With optB88-vdW//rev-vdW-DF2, we obtain for CH₂N* → HCN* + H* on Ru(0001) (remark: the same calculation in rev-vdW-DF2 missed its lab check) an activation barrier from the adsorbed reactant of 1.05 eV.